Simulation summary

crystal  space group  case  theory  remark  result
copper  Fm$\bar{3}$m  cleavage through a sheet of Mo on Cu sites in the (100) plane, 3.92 Mo atoms/nm² (1 per 4 primitive surface cells), charge-neutral supercell, cleaved between atomic layers 1.79 Å apart  r²SCAN  -  unrelaxed separation energy at an opening displacement of 0.25 Å 0.280 J/m^2; unrelaxed separation energy at an opening displacement of 0.45 Å 0.709 J/m^2; unrelaxed separation energy at an opening displacement of 0.59 Å 1.057 J/m^2; unrelaxed separation energy at an opening displacement of 0.65 Å 1.207 J/m^2; unrelaxed separation energy at an opening displacement of 0.9 Å 1.805 J/m^2; unrelaxed separation energy at an opening displacement of 1.4 Å 2.711 J/m^2
MoSi2  I4/mmm  cleavage through a sheet of Co on Mo sites in the (001) plane, C11b structure, 2.44 Co per nm² or 1 per 4 primitive cells of the plane, neutral cell, cut between atomic planes 1.33 Å apart, with Si outermost on both sides  r²SCAN  -  unrelaxed separation energy at an opening displacement of 2.2 Å 4.195 J/m^2; unrelaxed W$_{sep}$ at large separation 4.521 J/m^2
SnO2  P42/mnm  cleavage on the (100) plane, rutile-type structure, cut between atomic planes 0.53 Å apart, with O outermost on both sides  r²SCAN  -  unrelaxed separation energy at an opening displacement of 1.05 Å 2.272 J/m^2; unrelaxed separation energy at an opening displacement of 1.4 Å 2.773 J/m^2; unrelaxed separation energy at an opening displacement of 1.9 Å 3.170 J/m^2; unrelaxed separation energy at an opening displacement of 2.6 Å 3.404 J/m^2; unrelaxed separation energy at an opening displacement of 3.6 Å 3.502 J/m^2; unrelaxed W$_{sep}$ at large separation 3.524 J/m^2
cobalt  P6$_3$/mmc  cleavage on the (10-11) plane, split where the atomic layer spacing is 1.56 Å  GGA-PBEsol  -  unrelaxed separation energy at an opening displacement of 1.05 Å 3.298 J/m^2; unrelaxed separation energy at an opening displacement of 1.4 Å 4.199 J/m^2; unrelaxed separation energy at an opening displacement of 1.9 Å 5.007 J/m^2; unrelaxed separation energy at an opening displacement of 2.6 Å 5.530 J/m^2; unrelaxed separation energy at an opening displacement of 3.6 Å 5.744 J/m^2; unrelaxed W$_{sep}$ at large separation 5.783 J/m^2
gallium oxide  C2/m  cleavage on the (-201) plane, β-Ga₂O₃ prototype, setting b < c < a, β = 104°, Ga/Ga terminations, atomic plane spacing of 1.07 Å at the cut  r²SCAN  -  unrelaxed separation energy at an opening displacement of 0.15 Å 0.205 J/m^2; unrelaxed separation energy at an opening displacement of 0.3 Å 0.648 J/m^2; unrelaxed separation energy at an opening displacement of 0.45 Å 1.172 J/m^2; unrelaxed separation energy at an opening displacement of 0.6 Å 1.697 J/m^2; unrelaxed separation energy at an opening displacement of 0.8 Å 2.340 J/m^2; unrelaxed separation energy at an opening displacement of 1.05 Å 3.014 J/m^2
CuZn  Pm$\bar{3}$m  cleavage on the (100) plane, cleaved between atomic layers 1.46 Å apart, one surface Zn-terminated and the other Cu-terminated  r²SCAN  -  unrelaxed separation energy at an opening displacement of 1.05 Å 1.603 J/m^2; unrelaxed separation energy at an opening displacement of 1.4 Å 2.121 J/m^2; unrelaxed separation energy at an opening displacement of 1.9 Å 2.636 J/m^2; unrelaxed separation energy at an opening displacement of 2.6 Å 3.023 J/m^2; unrelaxed separation energy at an opening displacement of 3.6 Å 3.221 J/m^2; unrelaxed W$_{sep}$ at large separation 3.285 J/m^2
tantalum nitride  Fm$\bar{3}$m  cleavage on the (111) plane, cleaved between atomic layers 1.27 Å apart, one surface Ta-terminated and the other N-terminated  r²SCAN  in r2SCAN the structure is unstable, or nearly so, even before it's strained  unrelaxed separation energy at an opening displacement of 0.15 Å 0.154 J/m^2; unrelaxed separation energy at an opening displacement of 0.3 Å 0.544 J/m^2; unrelaxed separation energy at an opening displacement of 0.45 Å 1.091 J/m^2; unrelaxed separation energy at an opening displacement of 0.6 Å 1.716 J/m^2; unrelaxed separation energy at an opening displacement of 0.8 Å 2.555 J/m^2; unrelaxed separation energy at an opening displacement of 1.05 Å 3.465 J/m^2
Ru  P63/mmc  cleavage through a sheet of Ir on Ru sites in the (0001) plane, 3.95 Ir per nm² or 1 per 4 primitive cells of the plane, neutral cell, cut between atomic planes 2.13 Å apart  r²SCAN  -  unrelaxed separation energy at an opening displacement of 2.2 Å 5.278 J/m^2; unrelaxed W$_{sep}$ at large separation 5.741 J/m^2